## melt-quenched amorphous InGaZnO4 (quench rate 270 K/ps), O atom (bonded to 2 Ga and 1 Zn; 3.04 Å from the defect) at an O vacancy holding one H (charge -1; as H on metal; the missing O was bonded to 2 In and 2 Ga; nearest metals Ga at 1.8 Å, Ga at 2.3 Å, In at 2.5 Å, Zn at 3.4 Å and In at 3.5 Å)
DFT (r2SCAN) results
remark: such values missed their lab check; a learned potential made the glass; the structure isn't a minimum in HSE06; it may ionize in a larger cell; metals trap two of the electrons, and in HSE06 such forms are almost never as stable as charge +1; includes a lasting rearrangement of the glass
NQCC C_Q for ¹⁷O: 5.04 MHz
quadrupolar asymmetry: 0.82